Calculated properties

With r²SCAN, we obtain for Na hopping between interstitial positions in wurtzite zinc oxide (path: the lowest for long-range travel within one plane, charge +1) (remark: a rival form or path lies close; not checked against measurements) an activation energy for migration under hydrostatic strain, volume change -1.5% of 1.006 eV, an activation energy for migration under hydrostatic strain, volume change +1.5% of 0.862 eV, an Em at -2% biaxial (001) in-plane strain of 0.775 eV, an Em at +2% biaxial (001) in-plane strain of 1.080 eV, an Em under [100] uniaxial stress at -1% strain (most favourable orientation) of 0.911 eV and an Em under [100] uniaxial stress at +1% strain (most favourable orientation) of 0.951 eV.
With r²SCAN, we obtain for vanadium hopping between interstitial positions in 4H-silicon carbide (path: the lowest for long-range travel within one plane, charge +2) (remark: the supercell may bias an open shell's anisotropy; not checked against measurements) an activation energy for migration under hydrostatic strain, volume change -1.5% of 3.462 eV, an activation energy for migration under hydrostatic strain, volume change +1.5% of 3.258 eV, an Em at -2% biaxial (001) in-plane strain of 3.199 eV, an Em at +2% biaxial (001) in-plane strain of 3.427 eV, an Em under [100] uniaxial stress at -1% strain (most favourable orientation) of 3.290 eV and an Em under [100] uniaxial stress at +1% strain (most favourable orientation) of 3.340 eV.
Calculations on migration of the Al_{Ga}–V_{Ga} pair in beta-gallium oxide (path: the lowest for long-range travel along one line, charge -3) with r²SCAN (remark: depends on the cell's size; a rival form or path lies close; not checked against measurements) yield an activation energy for migration under hydrostatic strain, volume change -1.5% of 2.366 eV, an activation energy for migration under hydrostatic strain, volume change +1.5% of 2.169 eV, an Em at -2% biaxial (001) in-plane strain of 2.345 eV, an Em at +2% biaxial (001) in-plane strain of 2.131 eV, a diffusion barrier under uniaxial [100] loading, strain -1% of 2.172 eV and a diffusion barrier under uniaxial [100] loading, strain +1% of 2.359 eV.
With r²SCAN, we obtain for Fe hopping between interstitial positions in monoclinic IGZO (P2/m) (with its cations ordered, path: the lowest for long-range travel along one line, charge +3) (remark: the supercell may bias an open shell's anisotropy; not checked against measurements) an activation energy for migration under hydrostatic strain, volume change -1.5% of 1.189 eV, an activation energy for migration under hydrostatic strain, volume change +1.5% of 1.181 eV, an Em at +2% biaxial (001) in-plane strain of 1.100 eV, a diffusion barrier under uniaxial [100] loading, strain -1% of 1.235 eV and a diffusion barrier under uniaxial [100] loading, strain +1% of 1.144 eV.
With r²SCAN, we obtain for migration of the Ge_{Si}–V_{Si} pair in diamond cubic silicon (path: the lowest for long-range travel, charge 0) (remark: a rival form or path lies close; this method missed its lab check) an activation energy for migration under hydrostatic strain, volume change -1.5% of 0.489 eV, an activation energy for migration under hydrostatic strain, volume change +1.5% of 0.580 eV, an Em at -2% biaxial (001) in-plane strain, most favourable orientation of 0.927 eV, an Em at +2% biaxial (001) in-plane strain, most favourable orientation of 0.791 eV, an Em under [110] uniaxial stress at -1% strain (most favourable orientation) of 0.555 eV and an Em under [110] uniaxial stress at +1% strain (most favourable orientation) of 0.537 eV.
Calculations on migration of the Nb_{Zr}–V_{Zr} pair in monoclinic zirconia (path: the lowest for long-range travel along one line, charge -3) with r²SCAN (remark: a rival form or path lies close; not checked against measurements) yield an activation energy for migration under hydrostatic strain, volume change -1.5% of 3.204 eV, an activation energy for migration under hydrostatic strain, volume change +1.5% of 3.008 eV, an Em at +2% biaxial (001) in-plane strain of 3.158 eV, a diffusion barrier under uniaxial [100] loading, strain -1% of 3.180 eV and a diffusion barrier under uniaxial [100] loading, strain +1% of 3.048 eV.
With r²SCAN, we obtain for Zr hopping between interstitial positions in beta-silicon nitride (P6₃/m) (path: the lowest for long-range travel along one line, charge +2) (remark: the supercell may bias an open shell's anisotropy; not checked against measurements) an activation energy for migration under hydrostatic strain, volume change -1.5% of 0.743 eV, an activation energy for migration under hydrostatic strain, volume change +1.5% of 0.758 eV, an Em at -2% biaxial (001) in-plane strain of 0.838 eV, an Em at +2% biaxial (001) in-plane strain of 0.658 eV, an Em under [100] uniaxial stress at -1% strain (most favourable orientation) of 0.721 eV and an Em under [100] uniaxial stress at +1% strain (most favourable orientation) of 0.681 eV.
With r²SCAN, we obtain for Hf hopping between interstitial positions in cubic carbon (Fd3̄m) (path: the lowest for long-range travel, charge 0) (remark: a rival form or path lies close; this method missed its lab check) an activation energy for migration under hydrostatic strain, volume change -1.5% of 3.455 eV, an activation energy for migration under hydrostatic strain, volume change +1.5% of 3.330 eV, an Em at -2% biaxial (001) in-plane strain, most favourable orientation of 4.045 eV, an Em at +2% biaxial (001) in-plane strain, most favourable orientation of 3.472 eV, an Em under [110] uniaxial stress at -1% strain (most favourable orientation) of 3.412 eV and an Em under [110] uniaxial stress at +1% strain (most favourable orientation) of 3.086 eV.
Calculations on S migration by the interstitial mechanism in wurtzite AlN (P63mc) (path: the lowest for long-range travel within one plane, charge -2) with r²SCAN (remark: depends on the cell's size; a rival form or path lies close; not checked against measurements) yield an activation energy for migration under hydrostatic strain, volume change -1.5% of 1.309 eV, an activation energy for migration under hydrostatic strain, volume change +1.5% of 1.067 eV, an Em at -2% biaxial (001) in-plane strain of 0.883 eV, an Em at +2% biaxial (001) in-plane strain of 1.408 eV, an Em under [100] uniaxial stress at -1% strain (most favourable orientation) of 1.112 eV and an Em under [100] uniaxial stress at +1% strain (most favourable orientation) of 1.222 eV.
With r²SCAN, we obtain for N hopping between interstitial positions in rutile germanium dioxide (path: the lowest for long-range travel, charge +1) (remark: not checked against measurements) an activation energy for migration under hydrostatic strain, volume change -1.5% of 0.850 eV, an activation energy for migration under hydrostatic strain, volume change +1.5% of 0.862 eV, an Em at -2% biaxial (001) in-plane strain of 0.953 eV, an Em at +2% biaxial (001) in-plane strain of 0.744 eV, an Em under [100] uniaxial stress at -1% strain (most favourable orientation) of 0.835 eV and an Em under [100] uniaxial stress at +1% strain (most favourable orientation) of 0.807 eV.
Calculations on Cl migration by the interstitial mechanism in theta-Al2O3 (C2/m) (path: the lowest for long-range travel along one line, charge -1) with r²SCAN (remark: a rival form or path lies close; not checked against measurements) yield an activation energy for migration under hydrostatic strain, volume change -1.5% of 0.460 eV, an activation energy for migration under hydrostatic strain, volume change +1.5% of 0.424 eV, an Em at -2% biaxial (001) in-plane strain of 0.889 eV, an Em at +2% biaxial (001) in-plane strain of 0.084 eV, a diffusion barrier under uniaxial [100] loading, strain -1% of 0.627 eV and a diffusion barrier under uniaxial [100] loading, strain +1% of 0.251 eV.
With r²SCAN, we obtain for H hopping between interstitial positions in cubic boron arsenide (F4̄3m) (path: the lowest for long-range travel, charge +1) (remark: not checked against measurements) an activation energy for migration under hydrostatic strain, volume change -1.5% of 0.717 eV, an activation energy for migration under hydrostatic strain, volume change +1.5% of 0.813 eV, an Em at -2% biaxial (001) in-plane strain, most favourable orientation of 0.659 eV, an Em at +2% biaxial (001) in-plane strain, most favourable orientation of 0.861 eV, an Em under [110] uniaxial stress at -1% strain (most favourable orientation) of 0.749 eV and an Em under [110] uniaxial stress at +1% strain (most favourable orientation) of 0.811 eV.